{"compound": "Hg₂MgS₂Se(100) surface", "space_group": "I-4m2, #119", "system": "8.4 Å slab", "method": "PBEsol", "ionization potential (IP) [eV]": 5.66}
{"compound": "Hf₂SSe₃", "space_group": "Pm, #6", "system": "isolated sheet, 2-layer", "method": "HSE06@PBE", "ionization potential (IP) [eV]": 6.12}
{"compound": "HfSnO4", "space_group": "P21/m", "system": "(010) surface, 7.0 Å film", "method": "PBE", "ionization potential (IP) [eV]": 7.16}
{"compound": "ZrO2", "space_group": "Pca21", "system": "(100) surface, 7.8 Å film", "method": "PBE", "ionization potential (IP) [eV]": 7.28}
{"compound": "K₂TiF₆(10-10) surface", "space_group": "P-3m1, #164", "system": "14.8 Å slab", "method": "r2SCAN+D3(BJ)-ATM", "ionization potential (IP) [eV]": 7.83}
{"compound": "Sr2MoRuO6", "space_group": "I4/m", "system": "(100) surface, 8.4 Å film", "method": "PBE", "ionization potential (IP) [eV]": 4.01}
{"compound": "KAg₂AsO₄(100) surface", "space_group": "I-42m, #121", "system": "5.9 Å slab", "method": "r2SCAN", "ionization potential (IP) [eV]": 5.52}
{"compound": "Ge₃Si(11-20) surface", "space_group": "P3m1, #156", "system": "d_slab = 10.0 Å, hydrogen termination", "method": "r2SCAN", "ionization potential (IP) [eV]": 4.72}